crystal & space group & theory & result \\
\hline
BaSnRuO6 & P-31c & r2SCAN meta-GGA & d$_{NN}$(Ru–O) 1.92 Å; d$_{NN}$(Sn–O) 2.06 Å; d$_{NN}$(Ba–O) 2.72 Å \\
monoclinic Sr$_2$Ag$_2$Ga & C2/m & r2SCAN meta-GGA & d$_{NN}$(Ag–Ga) 2.67 Å; d$_{NN}$(Sr–Ag) 3.28 Å \\
orthorhombic LaYIn$_4$ & Imm2 & r2SCAN meta-GGA & In–In nearest-neighbor distance 2.89 Å; d$_{NN}$(Y–In) 3.34 Å; d$_{NN}$(La–In) 3.41 Å \\
monoclinic CsK$_2$AlF$_6$ & P2$_1$/c & r2SCAN meta-GGA & d$_{NN}$(Al–F) 1.81 Å; d$_{NN}$(K–F) 2.60 Å; d$_{NN}$(Cs–F) 2.80 Å \\
tetragonal LaYRh$_4$Ge$_4$ & P4/mmm & r2SCAN meta-GGA & d$_{NN}$(Rh–Ge) 2.45 Å; d$_{NN}$(Y–Ge) 3.19 Å; d$_{NN}$(La–Ge) 3.24 Å \\
triclinic C$_{28}$H$_{16}$Cu$_2$FeN$_{12}$ & P$\bar{1}$ & r2SCAN+rVV10 & d$_{NN}$(C–H) 1.08 Å; d$_{NN}$(C–N) 1.16 Å; C–C nearest-neighbor distance 1.38 Å; d$_{NN}$(Cu–C) 1.88 Å; d$_{NN}$(Fe–N) 1.89 Å \\
monoclinic C$_{13}$H$_{16}$O$_4$S & P2$_1$ & r2SCAN+rVV10 & d$_{NN}$(C–H) 1.08 Å; C–C nearest-neighbor distance 1.34 Å; d$_{NN}$(C–O) 1.40 Å; d$_{NN}$(O–S) 1.45 Å \\
monoclinic C$_{12}$H$_7$N$_2$O$_7$Pr & Cc & r2SCAN+rVV10 & d$_{NN}$(O–H) 0.97 Å; d$_{NN}$(C–H) 1.08 Å; d$_{NN}$(C–O) 1.26 Å; d$_{NN}$(C–N) 1.33 Å; d$_{NN}$(Pr–O) 2.42 Å \\
monoclinic KEuP$_4$O$_{12}$ & P2$_1$ & r2SCAN meta-GGA & d$_{NN}$(P–O) 1.48 Å; d$_{NN}$(Eu–O) 2.34 Å; d$_{NN}$(K–O) 2.77 Å \\
tetragonal HfZrGe$_2$As$_2$ & P4mm & r2SCAN meta-GGA & Ge–Ge nearest-neighbor distance 2.60 Å; d$_{NN}$(Hf–As) 2.75 Å; d$_{NN}$(Zr–As) 2.77 Å \\
La2Rh2Al & Immm & r2SCAN meta-GGA & d$_{NN}$(Rh–Al) 2.58 Å; d$_{NN}$(La–Rh) 3.04 Å \\
orthorhombic TiV$_5$W$_6$ & Immm & r2SCAN meta-GGA & d$_{NN}$(V–W) 2.65 Å; d$_{NN}$(Ti–W) 2.69 Å \\
orthorhombic CaPd$_3$P & Aea2 & r2SCAN meta-GGA & d$_{NN}$(Pd–P) 2.29 Å; d$_{NN}$(Ca–Pd) 2.98 Å \\
trigonal RbKNpBr$_6$ & P$\bar{3}$1c & r2SCAN+U & d$_{NN}$(Np–Br) 2.78 Å; d$_{NN}$(K–Br) 3.29 Å; d$_{NN}$(Rb–Br) 3.46 Å \\
Na3Fe2PdO6 & C2/m & r2SCAN+U & d$_{NN}$(Fe–O) 2.02 Å; d$_{NN}$(Pd–O) 2.06 Å; d$_{NN}$(Na–O) 2.26 Å \\
monoclinic Rb$_2$HoBiSe$_4$ & P2/m & r2SCAN+rVV10 & d$_{NN}$(Ho–Se) 2.87 Å; d$_{NN}$(Bi–Se) 2.95 Å; d$_{NN}$(Rb–Se) 3.37 Å \\
CoTeO3 & Pnma & r2SCAN+U & d$_{NN}$(Te–O) 1.91 Å; d$_{NN}$(Co–O) 2.09 Å \\
type-I clathrate Sr$_4$Si$_{23}$ & - & r2SCAN meta-GGA & Si–Si nearest-neighbor distance 2.32 Å; d$_{NN}$(Sr–Si) 3.28 Å \\
triclinic Sr$_8$Rh$_2$Pd & P$\bar{1}$ & r2SCAN meta-GGA & Rh–Rh nearest-neighbor distance 2.64 Å; d$_{NN}$(Sr–Rh) 2.92 Å; d$_{NN}$(Sr–Pd) 3.01 Å \\
YMgPd4Zn2 & R-3m & r2SCAN meta-GGA & d$_{NN}$(Mg–Pd) 2.56 Å; d$_{NN}$(Pd–Zn) 2.66 Å; d$_{NN}$(Y–Pd) 2.87 Å \\
tetragonal Y$_2$ScAlC & P4/mmm & r2SCAN meta-GGA & d$_{NN}$(Sc–C) 2.27 Å; d$_{NN}$(Y–C) 2.44 Å; d$_{NN}$(Y–Al) 3.33 Å \\
monoclinic KCdNiCl$_6$ & C2 & r2SCAN+U+rVV10 & d$_{NN}$(Ni–Cl) 2.25 Å; d$_{NN}$(Cd–Cl) 2.53 Å; d$_{NN}$(K–Cl) 3.07 Å \\
Y6SnAs3S2 & C2/m & r2SCAN meta-GGA & d$_{NN}$(Y–As) 2.83 Å; d$_{NN}$(Y–S) 2.83 Å; d$_{NN}$(Y–Sn) 2.97 Å \\
Cs2U2S5 & Cmce & r2SCAN+rVV10 & d$_{NN}$(U–S) 2.70 Å; d$_{NN}$(Cs–S) 3.45 Å \\
rhombohedral Ag$_4$Sb$_3$Se$_8$ & R$\bar{3}$m & r2SCAN+rVV10 & d$_{NN}$(Ag–Se) 2.53 Å; Ag–Ag nearest-neighbor distance 2.75 Å; d$_{NN}$(Sb–Se) 2.81 Å \\
orthorhombic CrNiRhIr & Pmm2 & r2SCAN meta-GGA & d$_{NN}$(Ni–Rh) 2.59 Å; d$_{NN}$(Cr–Ir) 2.60 Å; d$_{NN}$(Ni–Ir) 2.60 Å \\
Rb2SmTmO4 & P2/m & r2SCAN meta-GGA & d$_{NN}$(Tm–O) 2.27 Å; d$_{NN}$(Sm–O) 2.36 Å; d$_{NN}$(Rb–O) 2.89 Å \\
rhombohedral Ba$_3$Pd$_2$Pt$_7$ & R$\bar{3}$m & r2SCAN meta-GGA & d$_{NN}$(Pd–Pt) 2.71 Å; Pt–Pt nearest-neighbor distance 2.78 Å; d$_{NN}$(Ba–Pt) 3.20 Å; d$_{NN}$(Ba–Pd) 3.21 Å \\
tetragonal Rb$_2$Na$_2$SeS & P4mm & r2SCAN+rVV10 & d$_{NN}$(Na–S) 2.82 Å; d$_{NN}$(Na–Se) 2.89 Å; d$_{NN}$(Rb–S) 3.36 Å; d$_{NN}$(Rb–Se) 3.42 Å \\
rhombohedral MgIr$_3$B & R$\bar{3}$m & r2SCAN meta-GGA & d$_{NN}$(Ir–B) 2.12 Å; d$_{NN}$(Mg–Ir) 2.73 Å \\
RbPb2LaBr8 & P2/m & r2SCAN+rVV10 & d$_{NN}$(La–Br) 2.93 Å; d$_{NN}$(Pb–Br) 2.95 Å; d$_{NN}$(Rb–Br) 3.30 Å \\
monoclinic Cs$_3$NdPm$_2$Te$_6$ & C2/m & r2SCAN+rVV10 & d$_{NN}$(Pm–Te) 3.17 Å; d$_{NN}$(Nd–Te) 3.19 Å; d$_{NN}$(Cs–Te) 3.78 Å \\